{"compound": "W2AlGaS8", "space_group": "Cm", "system": "+6.75% shear strain between [010] and [100]", "method": "PET-OMat-S (machine-learned potential)", "frequency of the lowest Γ-point optical mode (negative values denote imaginary frequencies) [cm^-1]": 78.66}
{"compound": "In2Al2P3As", "space_group": "P-4m2", "system": "+3% uniaxial strain along [110], other dimensions held", "method": "r²SCAN", "frequency of the lowest Γ-point optical mode (negative values denote imaginary frequencies) [cm^-1]": 55.88}
{"compound": "ZnAsS3", "space_group": "C2/m", "system": "+1.5% biaxial strain in the (001) plane, other dimensions held", "method": "PET-MAD-S 1.6+D3(BJ) (machine-learned potential)", "frequency of the lowest Γ-point optical mode (negative values denote imaginary frequencies) [cm^-1]": 47.98}
{"compound": "rhombohedral BN", "system": "at 4.5 GPa", "experiment": "BN (hexagonal, P63/mmc) at ambient pressure: thermal conductivity 400 W/(m K) (in the basal plane, 298 K, bulk, approximate)", "method": "rev-vdW-DF2", "frequency of the lowest Γ-point optical mode (negative values denote imaginary frequencies) [cm^-1]": 717.2, "κ_lat ⊥ c at 300 K [W m⁻¹ K⁻¹]": 524.8, "Tr(κ_L)/3 at 300 K with zero isotopic mass variance [W m⁻¹ K⁻¹]": 418.3}
{"compound": "Cu2HgSiSeS2Te", "space_group": "Cm", "system": "-0.5% uniaxial strain along [100]", "method": "GGA-PBEsol", "frequency of the lowest Γ-point optical mode (negative values denote imaginary frequencies) [cm^-1]": 25.66}
{"compound": "K3ClBr2", "space_group": "P-3m1", "method": "r²SCAN", "frequency of the lowest Γ-point optical mode (negative values denote imaginary frequencies) [cm^-1]": 58.75, "mean high-frequency relative permittivity": 2.385, "directionally averaged long-wavelength refractive index": 1.544, "linear birefringence (e-ray index minus o-ray index)": -0.002}
{"compound": "AcLuS3", "space_group": "Cmcm", "method": "MACE-MPA-0 (machine-learned potential)", "frequency of the lowest Γ-point optical mode (negative values denote imaginary frequencies) [cm^-1]": 50.75}
{"compound": "NiPdAg4", "space_group": "Pmmm", "system": "on the lattice of PtPdAg4", "method": "SevenNet-0 (machine-learned potential)", "frequency of the lowest Γ-point optical mode (negative values denote imaginary frequencies) [cm^-1]": 26.16}
{"compound": "Ti5Si", "space_group": "R32", "method": "HSE", "frequency of the lowest Γ-point optical mode (negative values denote imaginary frequencies) [cm^-1]": 131.6}
{"compound": "Ru2Cu2Zn3Cd", "space_group": "Fmmm", "system": "+2% biaxial strain in the (001) plane", "method": "HSE", "frequency of the lowest Γ-point optical mode (negative values denote imaginary frequencies) [cm^-1]": 60.82}
{"compound": "TiV2C2", "space_group": "Immm", "method": "vdW-DF3-opt2", "frequency of the lowest Γ-point optical mode (negative values denote imaginary frequencies) [cm^-1]": 216.2}
{"compound": "CuS", "space_group": "P63mc", "system": "+2.4% biaxial strain in the (0001) plane", "method": "GGA-PBEsol", "frequency of the lowest Γ-point optical mode (negative values denote imaginary frequencies) [cm^-1]": 20.16}
{"compound": "CsKLi2Te2", "space_group": "P4mm", "method": "GGA-PBEsol", "frequency of the lowest Γ-point optical mode (negative values denote imaginary frequencies) [cm^-1]": 56.59, "mean high-frequency relative permittivity": 4.696, "average κ_L at 300 K [W m⁻¹ K⁻¹]": 1.077, "κ_lat ⊥ c at 300 K [W m⁻¹ K⁻¹]": 1.366, "lattice thermal conductivity κ_L along c at 300 K [W m⁻¹ K⁻¹]": 0.498, "Tr(κ_L)/3 at 300 K with zero isotopic mass variance [W m⁻¹ K⁻¹]": 1.088}
{"compound": "NiSi2P3", "space_group": "Imm2", "method": "r²SCAN", "frequency of the lowest Γ-point optical mode (negative values denote imaginary frequencies) [cm^-1]": 142.5}
{"compound": "LiCa4B3N6", "space_group": "Im-3m", "method": "r²SCAN", "remark": "doubtful: two programs disagree under PBEsol", "frequency of the lowest Γ-point optical mode (negative values denote imaginary frequencies) [cm^-1]": 140.7}
{"compound": "Ru2AgGa4", "space_group": "I4/mmm", "method": "HSE", "frequency of the lowest Γ-point optical mode (negative values denote imaginary frequencies) [cm^-1]": 36.96}
{"compound": "Sr4SnTe5", "space_group": "I4/mmm", "system": "-1.5% uniaxial strain along [001]", "method": "GGA-PBEsol", "frequency of the lowest Γ-point optical mode (negative values denote imaginary frequencies) [cm^-1]": -48.38}
{"compound": "Mg2SiGe2", "space_group": "Cm", "method": "PET-OMat-S (machine-learned potential)", "remark": "doubtful: it relaxed to a cell whose proportions differ from the given one's by over 8%", "frequency of the lowest Γ-point optical mode (negative values denote imaginary frequencies) [cm^-1]": 54.80}
{"compound": "AuAl", "space_group": "Pnma", "method": "vdW-DF", "frequency of the lowest Γ-point optical mode (negative values denote imaginary frequencies) [cm^-1]": 39.62}
{"compound": "SrAl2S4", "space_group": "I422", "system": "+1.6% biaxial strain in the (110) plane", "method": "PET-OMat-S (machine-learned potential)", "frequency of the lowest Γ-point optical mode (negative values denote imaginary frequencies) [cm^-1]": 58.06}
{"compound": "SnPtO4", "space_group": "P2/m", "method": "MACE-MPA-0 (machine-learned potential)", "remark": "doubtful", "frequency of the lowest Γ-point optical mode (negative values denote imaginary frequencies) [cm^-1]": 47.03}
{"compound": "Sr2NbO4", "space_group": "I4/mmm", "system": "on the lattice of Ba2NbO4", "method": "GGA-PBEsol", "frequency of the lowest Γ-point optical mode (negative values denote imaginary frequencies) [cm^-1]": 42.77}
{"compound": "Al2In2N2PAs", "space_group": "Pmm2", "system": "+2% biaxial strain in the (100) plane", "method": "HISS", "frequency of the lowest Γ-point optical mode (negative values denote imaginary frequencies) [cm^-1]": 91.84}
{"compound": "AgCuGa2S2Te2", "space_group": "C2", "system": "on the lattice of AgCuIn2S2Te2", "method": "r²SCAN", "frequency of the lowest Γ-point optical mode (negative values denote imaginary frequencies) [cm^-1]": 24.29}
{"compound": "SnGe8C", "space_group": "R3m", "method": "PET-OMAD-S (machine-learned potential)", "frequency of the lowest Γ-point optical mode (negative values denote imaginary frequencies) [cm^-1]": 29.24}
{"compound": "BaMg2As2", "space_group": "Fddd", "method": "GGA-PBEsol", "frequency of the lowest Γ-point optical mode (negative values denote imaginary frequencies) [cm^-1]": 37.67, "average κ_L at 300 K [W m⁻¹ K⁻¹]": 1.195, "Tr(κ_L)/3 at 300 K with zero isotopic mass variance [W m⁻¹ K⁻¹]": 1.204}
{"compound": "LiIrO2", "space_group": "R-3m", "method": "GGA-PBEsol", "frequency of the lowest Γ-point optical mode (negative values denote imaginary frequencies) [cm^-1]": -30.32, "mean high-frequency relative permittivity": 6.789, "directionally averaged long-wavelength refractive index": 2.606, "linear birefringence (e-ray index minus o-ray index)": -0.810}
{"compound": "Cs2Sr2PAs", "space_group": "P4mm", "method": "PET-OMAD-S (machine-learned potential)", "frequency of the lowest Γ-point optical mode (negative values denote imaginary frequencies) [cm^-1]": 30.02, "average κ_L at 300 K [W m⁻¹ K⁻¹]": 0.879, "κ_lat ⊥ c at 300 K [W m⁻¹ K⁻¹]": 1.046, "lattice thermal conductivity κ_L along c at 300 K [W m⁻¹ K⁻¹]": 0.546, "Tr(κ_L)/3 at 300 K with zero isotopic mass variance [W m⁻¹ K⁻¹]": 0.880}
{"compound": "YFI2", "space_group": "P63/mmc", "system": "-3% biaxial strain in the (11-20) plane", "method": "r2SCAN+D3(BJ)", "frequency of the lowest Γ-point optical mode (negative values denote imaginary frequencies) [cm^-1]": 19.98}
{"compound": "ordered In0.5Ga0.5N", "space_group": "R3m", "method": "GGA-PBEsol", "frequency of the lowest Γ-point optical mode (negative values denote imaginary frequencies) [cm^-1]": 62.69}
{"compound": "Cu2CrS4", "space_group": "P-42m", "system": "-2% biaxial strain in the (001) plane", "method": "r2SCAN+rVV10", "remark": "doubtful", "frequency of the lowest Γ-point optical mode (negative values denote imaginary frequencies) [cm^-1]": 96.95}
{"compound": "Pt3Au2", "space_group": "R-3m", "system": "+1.5% shear strain between [11-20] and [0001]", "method": "EAM (force field)", "frequency of the lowest Γ-point optical mode (negative values denote imaginary frequencies) [cm^-1]": 36.53}